Simulation summary

Q: What does optB88-vdW//r2SCAN+rVV10 give for the reaction WCl5 → WCl4* + Cl* at a full inhibitor layer of bis(dimethylamino)dimethylsilane (bound by SiMe2(NMe2)2 → SiC4H12N* + C2H6N*; 1.1 per nm²), less one molecule per cell, on bare TiN(100) surface (1.78 nm² cell) (remark: not checked against measurements; its electronic state is in doubt)?
A: The energy of the transition state with respect to the separated reactants is -4.77 eV, the energy barrier with respect to the adsorbed state is 0.85 eV, the change in transition-state energy due to the inhibitor (inhibited − uninhibited, most favorable site on each) is -0.30 eV and the reaction energy to the adsorbed products, relative to the separated reactants is -5.68 eV.

Q: What does rev-vdW-DF2 on r2SCAN+rVV10 geometries give for the reaction Si-O + NH3 → Si-NH2 + H-O of one molecule with one Si-O bond in phosphosilicate glass (PSG) with P:Si = 1:8 (Si32P4O74 model) (mean over 3 typical bonds) (remark: barely checked against measurements; the glass is a bond-switching model; probably about 0.2 eV too low, to judge by coupled cluster on molecules; at some sites the attacked bond doesn't fully break; at some sites a higher saddle may lie on the way)?
A: The E(TS) − E(free molecule) − E(empty glass) is 1.82 eV and the E_act with respect to the molecule's most favorable state next to the bond is 1.99 eV.

Task: estimate the r2SCAN+rVV10 result for the reaction Si-N + H2O → Si-OH + H-N of one molecule with one Si-N bond in a-SiOCN containing 11 at.% H (Si40O40N18C10H14 cell) (at one 1.73 Å bond picked as typical, with the attacked Si bonded to 2 O, 1 N and 1 C, and the leaving N to 3 Si at angles of 116° and 118° to the bond) (remark: barely checked against measurements; the glass is a bond-switching model; probably about 0.2 eV too low, to judge by coupled cluster on molecules; the attacked bond doesn't fully break; a higher saddle may lie on the way).
Answer: E(TS) − E(free molecule) − E(empty glass) 1.52 eV and E_act with respect to the molecule's most favorable state next to the bond 2.13 eV

Task: estimate the ωB97M-V//r2SCAN+rVV10 result for the reaction Mo(CO)6 → Mo(CO)5* + CO at a full inhibitor layer of 1,3-dimethylimidazol-2-ylidene (bound by IMe + H* → C5H9N2*; 0.7 per nm²) on amorphous SiO2 with 4.1 OH/nm² (1.45 nm² cell) (remark: not checked against measurements; an unconfirmed saddle; one patch of a glass that a learned potential made; the slab has a lower form).
Answer: energy of the transition state with respect to the separated reactants 0.54 eV, energy barrier with respect to the adsorbed state 1.19 eV and change in transition-state energy due to the inhibitor (inhibited − uninhibited, most favorable site on each) 0.33 eV

Q: What does optB88-vdW//r2SCAN+rVV10 give for the reaction HfCp(NMe2)3 → Hf(C5H5)(NMe2)2* + NMe2* (HfCp(NMe2)3 = (cyclopentadienyl)tris(dimethylamido)hafnium) at a full inhibitor layer of methanethiol (bound by MeSH → CH3S* + ½ H2; 6.3 per nm²) on bare Ru(0001) (1.57 nm² cell) (remark: not checked against measurements; from a constrained structure, not a true saddle)?
A: The energy of the transition state with respect to the separated reactants is 3.21 eV, the energy barrier with respect to the adsorbed state is 4.04 eV and the change in transition-state energy due to the inhibitor (inhibited − uninhibited, most favorable site on each) is 4.91 eV.

Task: estimate the optB88-vdW//r2SCAN+rVV10 result for the reaction Hf(NMe2)4 → C8H23HfN4* + H* (by C-H scission; Hf(NMe2)4 = tetrakis(dimethylamido)hafnium) at a full inhibitor layer of butanethiol (bound by BuSH → C4H9S* + ½ H2; 5.4 per nm²), less one molecule per cell, on clean Pt(111) surface (1.67 nm² cell) (remark: not checked against measurements; an unconfirmed saddle).
Answer: energy of the transition state with respect to the separated reactants 0.77 eV, energy barrier with respect to the adsorbed state 1.95 eV and change in transition-state energy due to the inhibitor (inhibited − uninhibited, most favorable site on each) 3.69 eV

Q: What does r2SCAN+rVV10 give for the reaction [C2H3O2]* + HfI4 → I* + [C2H3O2]HfI3 at a full inhibitor layer of acetic acid (bound by AcOH + NH2* → C2H3O2* + NH3; 4.3 per nm²), less one molecule per cell, on amorphous Si3N4 with 4.3×10¹⁴ cm⁻² NH2 and 4.3×10¹⁴ cm⁻² NH (1.16 nm² cell) (remark: not checked against measurements; its edge-sharing tetrahedra may be unusually reactive; one patch of a glass that a learned potential made; the slab has a lower form)?
A: The energy of the transition state with respect to the separated reactants is 0.74 eV, the energy barrier with respect to the adsorbed state is 2.58 eV, the reaction energy to the adsorbed products, relative to the separated reactants is -0.79 eV and the reaction energy from the separated reactants to the separated products is 0.12 eV.

Task: estimate the r2SCAN+rVV10 result for the reaction Mo(NtBu)2(NMe2)2 → Mo(NtBu)2(NMe2)* + NMe2* (Mo(NtBu)2(NMe2)2 = bis(tert-butylimido)bis(dimethylamido)molybdenum) at a full inhibitor layer of pyridine (bound by pyridine → C5H4N* + ½ H2; 4.6 per nm²) on bare Mo(110) (1.54 nm² cell) (remark: not checked against measurements; from a constrained structure, not a true saddle).
Answer: energy of the transition state with respect to the separated reactants 3.82 eV, energy barrier with respect to the adsorbed state 4.61 eV and change in transition-state energy due to the inhibitor (inhibited − uninhibited, most favorable site on each) 8.48 eV

Task: estimate the rev-vdW-DF2//r2SCAN+rVV10 result for the reaction [C2H3O2]* + WF6 → F* + [C2H3O2]WF5* at a full inhibitor layer of acetic acid (bound by AcOH + OH* → C2H3O2* + H2O; 5.4 per nm²), less one molecule per cell, on amorphous Al2O3 with 7.2 OH/nm² (1.11 nm² cell) (remark: not checked against measurements; one patch of a glass that a learned potential made; the reference layer relaxed to a lower form; the slab has a lower form).
Answer: energy of the transition state with respect to the separated reactants 0.33 eV, energy barrier with respect to the adsorbed state 0.71 eV and reaction energy to the adsorbed products, relative to the separated reactants 0.11 eV

Q: What does rev-vdW-DF2//r2SCAN+rVV10 give for the reaction [C5H7O2]* + AlMe2(OiPr) → Me* + [C5H7O2]AlMe(OiPr)* (AlMe2(OiPr) = isopropoxodimethylaluminium) at a full inhibitor layer of acetylacetone (enol) (bound by Hacac → C5H7O2* + ½ H2; 2.7 per nm²) on clean Cu(111) surface (1.48 nm² cell) (remark: not checked against measurements; from a constrained structure, not a true saddle)?
A: The energy of the transition state with respect to the separated reactants is -1.06 eV and the energy barrier with respect to the adsorbed state is 0.06 eV.

Task: estimate the r2SCAN+rVV10 result for the reaction Si-H + NH3 → Si-NH2 + H2 of one molecule with one Si-H bond in hydrogenated amorphous silicon nitride (SiN:H) with 20% H (modelled as Si44N62H26) (at one 1.48 Å bond picked for a low transition state, with the attacked Si bonded to H at 1.48, N at 1.72, N at 1.73 and N at 1.75 Å, and the leaving H to 1 Si) (remark: barely checked against measurements; the glass is a bond-switching model; probably about 0.2 eV too low, to judge by coupled cluster on molecules; the highest of 2 saddles).
Answer: E(TS) − E(free molecule) − E(empty glass) 0.92 eV and E_act with respect to the molecule's most favorable state next to the bond 0.65 eV

Q: What does HSE06-D3(BJ)//r2SCAN+rVV10 give for the etch step (*Si)3SiH + I(g) → (*Si)3Si• + HI(g) (I• taking H) on H-Si(111) surface with each top Si atom singly terminated (1.15 nm² cell) (remark: this method missed its lab check on barriers; semilocal DFT tends to lower or remove radicals' barriers; the saddle may be that of another motion; without the halogen atom's spin-orbit coupling)?
A: The energy of the transition state with respect to the infinitely separated reactants is -0.23 eV.

Q: What does rev-vdW-DF2 on r2SCAN+rVV10 geometries give for the reaction Si-CH3 + NH3 → Si-NH2 + CH4 of one molecule with one Si-CH3 bond in porous organosilicate glass (SiCOH) with two methyl groups to three Si (modelled as Si27C18O45H54) (lowest found in a search over such bonds) (remark: barely checked against measurements; the glass is a bond-switching model; probably about 0.2 eV too low, to judge by coupled cluster on molecules)?
A: The E(TS) − E(free molecule) − E(empty glass) is 1.89 eV.

Q: What does r2SCAN+rVV10 give for the reaction Si-O + H2O → Si-OH + H-O of one molecule with one Si-O bond in organosilicate glass (SiCOH) with one methyl group to three Si (modelled as Si30C10O55H30) (at one 1.63 Å bond picked for a low product, with the attacked Si bonded to 3 O and 1 C, and the leaving O to 2 Si at an angle of 151° to the bond) (remark: barely checked against measurements; the glass is a bond-switching model; probably about 0.2 eV too low, to judge by coupled cluster on molecules)?
A: The E(TS) − E(free molecule) − E(empty glass) is 0.98 eV and the E_act with respect to the molecule's most favorable state next to the bond is 0.99 eV.

Q: What does optB88-vdW//r2SCAN+rVV10 give for the reaction [C5H7O2]* + Hf(NEtMe)4 → NEtMe* + [C5H7O2]Hf(NEtMe)3* (Hf(NEtMe)4 = tetrakis(ethylmethylamido)hafnium) at a full inhibitor layer of acetylacetone (enol) (bound by Hacac + OH* → C5H7O2* + H2O; 3.3 per nm²), less one molecule per cell, on amorphous HfO2 with 6.7 OH/nm² (1.19 nm² cell) (remark: not checked against measurements; from a constrained structure, not a true saddle; one patch of a glass that a learned potential made)?
A: The energy of the transition state with respect to the separated reactants is 1.03 eV.

Task: estimate the rev-vdW-DF2//r2SCAN+rVV10 result for the reaction O-H* + Hf(NMe2)4 → O-Hf(NMe2)3* + HNMe2 (Hf(NMe2)4 = tetrakis(dimethylamido)hafnium) at a full inhibitor layer of acetylacetone (enol) (bound by Hacac + OH* → C5H7O2* + H2O; 2.0 per nm²), less one molecule per cell, on amorphous TiO2 with 4.1 OH/nm² (1.46 nm² cell) (remark: not checked against measurements; one patch of a glass that a learned potential made).
Answer: energy of the transition state with respect to the separated reactants -0.91 eV, energy barrier with respect to the adsorbed state 0.57 eV, change in transition-state energy due to the inhibitor (inhibited − uninhibited, most favorable site on each) 0.86 eV, reaction energy to the adsorbed products, relative to the separated reactants -2.07 eV and reaction energy from the separated reactants to the separated products -2.17 eV

Task: estimate the r2SCAN+rVV10 result for the reaction [C5H7O2]* + Ru(tmm)(CO)3 → [C5H7O2]Ru(tmm)(CO)2* + CO (Ru(tmm)(CO)3 = tricarbonyl(trimethylenemethane)ruthenium) at a full inhibitor layer of acetylacetone (enol) (bound by Hacac + OH* → C5H7O2* + H2O; 2.8 per nm²) on OH-covered Cu2O(100) (5.6 bridging OH per nm²), a model for native Cu oxide (1.43 nm² cell) (remark: not checked against measurements; an unconfirmed saddle).
Answer: energy of the transition state with respect to the separated reactants 1.77 eV and energy barrier with respect to the adsorbed state 2.19 eV

Q: What does optB88-vdW//r2SCAN+rVV10 give for the reaction Si(nBu)(OH)3 → C4H11O3Si* + H* (by C-H scission; Si(nBu)(OH)3 = butyltrihydroxysilane) on clean W(110) surface (1.13 nm² cell) (remark: r2SCAN+rVV10 missed its lab check on barriers; crowded by its periodic images)?
A: The energy of the transition state with respect to the separated reactants is -0.95 eV.

Q: What does rev-vdW-DF2 on r2SCAN+rVV10 geometries give for the reaction Si-Si + HF → Si-F + H-Si of one molecule with one Si-Si bond in a-Si:H supercell of composition H12Si108 (hydrogen atomic fraction 10%) (at one 2.49 Å bond picked for a low transition state, with the attacked Si bonded to 4 Si, and the leaving Si to 4 Si at angles of 82°, 111° and 132° to the bond) (remark: barely checked against measurements; a learned potential made the glass; other bonds change too; some cells of the glass have a lower form; probably about 0.2 eV too low, to judge by coupled cluster on molecules; the highest of 2 saddles)?
A: The E(TS) − E(free molecule) − E(empty glass) is 0.51 eV.

Task: estimate the rev-vdW-DF2//r2SCAN+rVV10 result for the reaction [C2H6N]* + Ru(tmm)(CO)3 → [C2H6N]Ru(tmm)(CO)2* + CO (Ru(tmm)(CO)3 = tricarbonyl(trimethylenemethane)ruthenium) at a full inhibitor layer of bis(dimethylamino)dimethylsilane (bound by SiMe2(NMe2)2 → SiC4H12N* + C2H6N*; 1.3 per nm²) on bare C54-TiSi2(001) slab (1.57 nm² cell) (remark: not checked against measurements; a higher saddle may lie on the way; from a constrained structure, not a true saddle; the constraint may raise the top; the slab has a lower form; the true top may be higher).
Answer: energy of the transition state with respect to the separated reactants 2.52 eV and energy barrier with respect to the adsorbed state 3.43 eV

Q: What does RPBE//r2SCAN+rVV10 give for the reaction PH3(g) → PH2* + H* (dissociative adsorption; PH2 goes to the Si atom and H to the Ga atom) at the two atoms of one dimer (bare Si and bare Ga) on unpassivated, adsorbate-free Si(001) surface, 2×1 (2.36 nm² cell) (remark: r2SCAN+rVV10 missed its lab check on barriers)?
A: The ETS − E(separated reactants) is 0.44 eV and the reverse activation barrier Ea(rev) is 1.33 eV.

Q: What does rev-vdW-DF2 on r2SCAN+rVV10 geometries give for the reaction Si-O + H2 → Si-H + H-O of one molecule with one Si-O bond in non-crystalline SiO2 with 1 mol of OH per 6 mol of Si (simulation cell Si36O75H6) (at one 1.63 Å bond picked for a low product, with the attacked Si bonded to 4 O, and the leaving O to 2 Si at an angle of 125° to the bond) (remark: barely checked against measurements; the glass is a bond-switching model; probably about 0.2 eV too low, to judge by coupled cluster on molecules)?
A: The E(TS) − E(free molecule) − E(empty glass) is 2.47 eV and the E_act with respect to the molecule's most favorable state next to the bond is 2.22 eV.

Q: What does optB88-vdW//r2SCAN+rVV10 give for the reaction O-[C5H13O2Si]* + Hf(NMe2)4 → O-Hf(NMe2)3* + [C5H13O2Si]NMe2 (Hf(NMe2)4 = tetrakis(dimethylamido)hafnium) at a full inhibitor layer of trimethoxy(propyl)silane (bound by Si(nPr)(OMe)3 + H* → SiC5H13O2* + CH4O; 2.0 per nm²) on amorphous WO3 with 4.1 OH/nm² (model of the native oxide on W) (1.46 nm² cell) (remark: not checked against measurements; from a constrained structure, not a true saddle; one patch of a glass that a learned potential made)?
A: The energy of the transition state with respect to the separated reactants is 1.37 eV.

Task: estimate the r2SCAN on r2SCAN+rVV10 geometries result for the reaction Al-O + H2O → Al-OH + H-O of one molecule with one Al-O bond in amorphous Zr2Al2O7 (at one 1.81 Å bond picked as typical, with the attacked Al bonded to 5 O, and the leaving O to 1 Al and 2 Zr at angles of 112° and 133° to the bond) (remark: barely checked against measurements; a learned potential made the glass; other bonds change too; probably about 0.2 eV too low, to judge by coupled cluster on molecules; the search is unsure in glasses with a metal; the attacked bond doesn't fully break; a higher saddle may lie on the way).
Answer: E(TS) − E(free molecule) − E(empty glass) 1.39 eV